surface reaction HCHO* → CH$_{2}$* + O* on the (110) face of molybdenum with 1.1 preadsorbed C6H5CH3 per nm², 1.75 nm² cell by harmonic transition-state theory on rev-vdW-DF2 (remark: this method missed its lab check on clean surfaces' barriers) -> log₁₀ of the forward rate constant k$_{f}$ (s⁻¹) at 200 °C 9.3, log₁₀ of the forward rate constant k$_{f}$ (s⁻¹) at 300 °C 10.0, log₁₀ of the forward rate constant k$_{f}$ (s⁻¹) at 400 °C 10.5, log10 k$_{b}$ (s⁻¹ per site, unit coverages) at 300 °C -4.5